Cu (fcc) sigma-7 (321)[-111] symmetric tilt grain boundary with Cl solute, one segregated atom for every 0.96 nm² of boundary by DFT-r2SCAN (remark: this method missed its lab check) → segregation energy at the most stable site, relative to a substitutional site in bulk Cu (negative = favorable segregation) -1.03 eV